Simulation summary

crystal  space group  case  theory  energy required to interchange two atoms on nearby lattice sites [eV]
orthorhombic AlMnCa2O5  Ima2, #46  Al_Mn + Mn_Al antisite pair, charge: 0  r2SCAN+U  0.92
BiMnO3  C2/c  Bi and Mn on each other's sites, charge: 0  r2SCAN+U  2.21
rhombohedral In4CdAs4Se  R3m, #160  Cd_In + In_Cd antisite pair, charge: 0  r2SCAN+rVV10  0.24
MgAgAs-type SnAuSc  -  Au_Sn + Sn_Au antisite pair, charge: 0  DFT (r2SCAN)  2.98